Simulation summary

With LAK on r2SCAN geometries, we obtain for an O atom (bonded to 1 In, 1 Ga and 2 Zn; 2.30 Å from the defect) at an O vacancy (charge +2; the missing O was bonded to 3 Ga and 1 Zn; nearest metals Ga at 2.1 Å, Zn at 2.3 Å, Ga at 2.4 Å, Ga at 2.4 Å and Ga at 3.1 Å) in low-density amorphous InGaZnO$_{4}$ (5.53 g/cm³) (remark: such values missed their lab check; a learned potential made the glass; the sign means little, as η is near 1) a C_Q (e²qQ/h) of ¹⁷O of -1.92 MHz.